DFT results

formula & space group & case & method & remark & result & lab value \\
\hline
Cr4 O8 Pb1 & R3̄m & - & PBE+U & - & length of lattice vector a 5.960 angstrom; lattice parameter c 17.67 angstrom & - \\
Ni3 Y1 & Pm3̄m & - & PET-OMat-S (machine-learned potential) & - & lowest ω_opt(Γ) (< 0 if imaginary) 96.12 cm⁻¹ & - \\
Fe1 Sb2 & Pnnm & - & PBE & doubtful & density of states N(E) averaged over approximately EF ± 0.4 eV 0.660 states/eV per atom; near-EF spin polarization -49.56 % & - \\
In1 P2 Tl1 & R3m & - & MACE-MPA-0 (machine-learned potential) & without LO-TO splitting & maximum zone-center phonon frequency (no LO-TO splitting) 309 cm⁻¹ & - \\
Cd3 Hg1 Pd3 Sn1 & Pm & +1% biaxial strain in the (100) plane & PBE & - & volume 19 Å3/atom & - \\
zinc blende CdS & F4̄3m & - & GLLB-SC & - & calculated E_gap 2.2 eV & band gap 2.4 eV (sphalerite) \\
O5 Sn1 W1 & Pm & +3.6% uniaxial strain along [001] & PET-OMat-S (machine-learned potential) & - & E_strained − E_unstrained 4.507 meV/atom; σ (uniaxial, tension positive) 2.235 GPa & - \\
ordered Ta₀.₅Nb₀.₅N & Pmm2 & - & PET-OMAD-S (machine-learned potential) & without LO-TO splitting & maximum zone-center phonon frequency (no LO-TO splitting) 569 cm⁻¹ & - \\